First-principles data

The vacancy-F pair (V$_{Si}$–F$_{O}$) in alpha-quartz SiO$_{2}$ (space group No. 154) (charge 0, C1 symmetry, local vibrational mode: the 2nd highest of 2, mainly a stretch of Si-F, in a phonon gap) was studied in RPBE at r2SCAN's lattice (remark: its lab check passed, but had no case like this), where its harmonic wavenumber equals 932 cm-1.
Within r2SCAN, La$_{3}$Cu$_{4}$P$_{4}$O$_{2}$ (space group No. 139) (structure optimized with r2SCAN) is found to have a ballistic conductance per area (across the (001) plane) of 0.0607 ×10¹⁵ S/m², a ballistic conductance per area (across the (100) plane) of 0.285 ×10¹⁵ S/m², a ballistic conductance per area (across the (110) plane) of 0.249 ×10¹⁵ S/m², a ballistic conductance per area (across the (101) plane) of 0.283 ×10¹⁵ S/m² and a ballistic conductance per area (across the (111) plane) of 0.249 ×10¹⁵ S/m².
Within r2SCAN+rVV10, a full inhibitor layer of butylamine (bound by BuNH2 → C4H10N* + ½ H2) on bare TiN(100) (1.78 nm² cell, 5.6 molecules per nm²) is found to have a mean length of the N-Ti bonds to the surface of 1.93 Å, a mean Bader charge of a molecule's largest adsorbed fragment of -0.51 e and a change in the cell's dipole moment from the uninhibited surface (positive if its positive end points outward) of -0.14 e Å.
Within PBEsol, the band of the Ge-H stretch of GeH bonded to three Ge (one mode per cell) at the reacting site before the step I* + H* → HI(g) (at facing atoms of two dimer rows (Ge-I and Ge-H)) on Ge(001)-2×1 without spectator adsorbates (simulation cell of 2.6 nm²) is found to have a mean length of the stretching bonds of 1.546 Å.
Within transition-state theory on optB88-vdW//r2SCAN+rVV10, the reaction C4H12NSi* + H2O → C4H13NSi + OH* at a full inhibitor layer of bis(dimethylamino)dimethylsilane (bound by SiMe2(NMe2)2 → SiC4H12N* + C2H6N*; 1.3 per nm²) on clean W(110) (lateral cell area 1.48 nm², under 10 Pa of gas) (remark: r2SCAN+rVV10 missed its lab check on layers' densities and losses; the adsorbed product is no minimum; the loss may only thin the layer; the products lie above the transition state; with estimated vibrations) is found to have a log10 of the net rate per site in s⁻¹, ignoring competing reactions (150 °C) of -11.7, a log10 of the net rate per site in s⁻¹, ignoring competing reactions (250 °C) of -5.6, a log10 of the net rate per site in s⁻¹, ignoring competing reactions (350 °C) of -1.6 and a log10 of the net rate per site in s⁻¹, ignoring competing reactions (450 °C) of 0.3.
a Ge dangling bond (backed by two Si and one Ge) near the interface of SiO2 on relaxed Si0.75Ge0.25(001) (0.9 Å into the Si0.75Ge0.25 from interface 1, total charge +1, reaction: Ge-H + H in a bond of the channel → bare Ge + H2) was studied in HISS (remark: one path at one site in one model; the same calculation in HSE06 missed its lab check), where its energy of the initial state relative to the neutral dangling bond alone, H2 in the gas and a hole at the valence edge of Si0.75Ge0.25 equals -0.75 eV, its energy of the transition state relative to the neutral dangling bond alone, H2 in the gas and a hole at the valence edge of Si0.75Ge0.25 equals 0.60 eV and its energy of the final state relative to the neutral dangling bond alone, H2 in the gas and a hole at the valence edge of Si0.75Ge0.25 equals 0.02 eV.
Substitutional W on the Hf site in m-HfO$_{2}$ (lowest-energy configuration for each charge state) was studied in HSE06 (remark: the supercell may bias an open shell's anisotropy; not checked against measurements), where its transition level above the valence band top at a hydrostatic volume change of -1.5% (+2/+1) equals 2.816 eV, its transition level above the valence band top at a hydrostatic volume change of +1.5% (+2/+1) equals 2.813 eV, its transition level above the valence band top at -2% biaxial strain in the (001) plane (+2/+1) equals 2.928 eV, its transition level above the valence band top at +2% biaxial strain in the (001) plane (+2/+1) equals 2.774 eV, its transition level above the valence band top at -1% strain under uniaxial stress along [100] (+2/+1) equals 2.838 eV and its transition level above the valence band top at +1% strain under uniaxial stress along [100] (+2/+1) equals 2.765 eV.
An O atom (bonded to 2 Si at 1.58 to 1.60 Å with an angle of 149°; 4.6 Å into the amorphous Si2N2O from the interface) in a stack of Si$_{2}$N$_{2}$O layer on the (001) surface of silicon was studied in PBEsol ΔSCF on HSE06 geometries (remark: atoms' shifts narrowly missed their lab check; one small model of the interface), where its core-level O 1s binding-energy shift (relative to the mean line inside the amorphous Si2N2O) equals -0.07 eV, its initial-state part of the O 1s shift (relative to the mean line inside the amorphous Si2N2O) equals -0.13 eV and its final-state (screening) part of the O 1s shift (relative to the mean line inside the amorphous Si2N2O) equals 0.06 eV.